Simulation summary

Q: What does r2SCAN give for an O atom (bonded to 1 In and 2 Ga; 2.87 Å from the defect) at an O vacancy holding one H (charge +1; as H on metal; the missing O was bonded to 2 In and 1 Ga; nearest metals Ga at 1.9 Å, In at 2.1 Å, In at 2.5 Å, Ga at 3.3 Å and In at 3.7 Å) in InGaZnO4 in a low-density amorphous state at 4.75 g/cm³ (remark: not checked against measurements; a learned potential made the glass; without the cell's charged background, about 0.2 eV higher per unit of positive charge; with the core hole its sign may differ)?
A: The initial-state O 1s core-level binding energy shift relative to the O average in the defect-free film is 0.47 eV and the O 1s binding energy shift in the initial-state approximation, relative to the same atom without the defect is 0.28 eV.